First-principles data

Task: estimate the PBE0 result for magnesium at the hafnium position complexed with hydrogen in an interstitial position (Mg_Hf–Hᵢ) in HfO₂ [Pca2₁, no. 29].
Answer: E_bind (positive if bound) for Mg_Hf²⁻ + Hᵢ⁺ ⇌ (Mg_Hf–Hᵢ)⁻ 0.87 eV and E_bind (positive if bound) for Mg_Hf²⁻ + Hᵢ⁻ ⇌ (Mg_Hf–Hᵢ)³⁻ -0.05 eV